Computed values

compound  symmetry  theory  calculated band gap [eV]
SrMnTh₂N₅  I4/mcm  HSE06 hybrid DFT  0.29
PdPt3S4  P42/m  HSE06 hybrid DFT  1.26